Computed values

Crystal & Space group & Case & Method & Remark & Result \\
\hline
ScPtGe & Pnma & (100) surface, ending in PtGe over PtGe & DFT (r2SCAN) & - & work function 4.82 eV \\
monoclinic silver zinc phosphate & P2_1/c & antisite Ag on the Zn sublattice, growth conditions giving the lowest defect formation energy & r2SCAN with HSE06 band edges & further charges may be stable & E_f(q = 0, EF = E_VBM) 0.75 eV; E_f(q = -1, EF = E_VBM) 2.71 eV \\
monoclinic SrHfV2O8 & C2/m & (101) slab, terminated by 2 O, with 2 O and V beneath, from the bulk band edges & DFT (r2SCAN) & - & ionization energy 7.74 eV \\
tetragonal BaCuTeF & P4/nmm & (100) slab, BaCuTeF-terminated, with BaCuTeF beneath, from the bulk band edges & DFT (r2SCAN) & - & ionization energy 3.34 eV \\